hexagonal samarium(0001)/cubic potassium chloride (100) by r2SCAN+rVV10 (remark: this method failed a lab check: work of separation) → work of separation 0.44 J/m²
tugarinovite-type molybdenum dioxide (010) covered by tantalum(110) by r2SCAN+rVV10 → spacing 1.10 Å